Calculations on a tetragonal Ni2ScSi2(1 1 2) slab in I4/mmm (treated as non-magnetic) with r²SCAN yield a work function of 4.61 eV. With r²SCAN, we obtain for an orthorhombic Ga4Zn4La3(1 0 0) slab in Immm a work function of 3.46 eV. With r²SCAN, we obtain for a famatinite-type Cu3SbSe4(1 0 2) slab a work function of 5.26 eV. With PBEsol, we obtain for a tetragonal Ta3Ge2(1 1 1) slab in P4/mbm a work function of 4.64 eV. Calculations on a tetragonal Zr2ScSb(1 1 1) slab in P4_2/mmc with r2SCAN+rVV10 yield a work function of 3.44 eV. With r²SCAN, we obtain for a triclinic Cu13Ge2(1 1 -2) slab in P-1 a work function of 4.85 eV. With r²SCAN, we obtain for an orthorhombic Y5Si4(0 1 0) slab in Pnma a work function of 4.48 eV. With r²SCAN, we obtain for a hexagonal WScSi(10-12) slab in P-62m a work function of 3.62 eV. Calculations on a tetragonal Al5CuMo2(1 0 1) slab in P4/mmm with r²SCAN yield a work function of 4.59 eV. With r²SCAN, we obtain for a triclinic Ag5Mg2Li2(1 1 3) slab in P-1 a work function of 3.66 eV. Calculations on a rhombohedral Zr3O2(11-23) slab in R-3c with PBEsol yield a work function of 3.43 eV. With r2SCAN+rVV10, we obtain for an orthorhombic V3TaC2(0 1 0) slab in Imma a work function of 3.58 eV. Calculations on a trigonal Bi2Ce3S(11-21) slab in P-3m1 with r²SCAN yield a work function of 3.13 eV. With r²SCAN, we obtain for a monoclinic Ag3MgLi(1 0 -1) slab in P2_1/m a work function of 3.44 eV. Calculations on a tetragonal Y4Se7(2 0 1) slab in P-42m with r2SCAN+rVV10 yield a work function of 3.58 eV. Calculations on an orthorhombic Co2FeB(1 2 0) slab in Pnma with r²SCAN yield a work function of 4.50 eV. Calculations on a tetragonal Pt2CaGe2(1 0 0) slab in P4/nmm with r²SCAN yield a work function of 4.01 eV. Calculations on a tetragonal Pt4Co5(4 1 1) slab in I4/mmm with r²SCAN yield a work function of 4.90 eV. With r²SCAN, we obtain for a cubic GaTi3N(1 1 0) slab in Pm-3m a work function of 2.92 eV. With r²SCAN, we obtain for a trigonal Ti6O(0001) slab in P-31m a work function of 4.30 eV. Calculations on an orthorhombic ZnNi2Ce2(1 1 2) slab in Immm with r²SCAN yield a work function of 2.87 eV. Calculations on the (100) surface of L10 NiPt in P4/mmm with r²SCAN yield a work function of 4.80 eV. With r²SCAN, we obtain for an orthorhombic Pt2MgCaP2(1 0 0) slab in Pmc2_1 a work function of 2.15 eV. Calculations on a hexagonal Sn3Ti5O(10-12) slab in P6_3/mcm with r²SCAN yield a work function of 4.16 eV. With r²SCAN, we obtain for a rhombohedral Sn2Ti5N3(01-18) slab in R-3m a work function of 3.46 eV. Calculations on a tetragonal NiZrGe2(1 0 1) slab in P4/nmm with r²SCAN yield a work function of 4.81 eV. With r²SCAN, we obtain for the (010) surface of ScPd2Sn2 in Pmmn a work function of 4.06 eV. Calculations on a tetragonal V5Si4(1 0 0) slab in P4_12_12 with PBEsol yield a work function of 4.55 eV. With r²SCAN, we obtain for an orthorhombic Zn5Ni6Ti(1 0 0) slab in Cmmm (treated as non-magnetic) a work function of 4.19 eV. Calculations on a CsCl-type CdTm(2 1 1) slab in Pm-3m with r²SCAN yield a work function of 3.49 eV. Calculations on a tetragonal SnCu2Th2(1 1 1) slab in P4/mbm with r²SCAN yield a work function of 3.34 eV. With r²SCAN, we obtain for a cubic Al12Mg16Y(1 0 0) slab in I-43m a work function of 3.97 eV.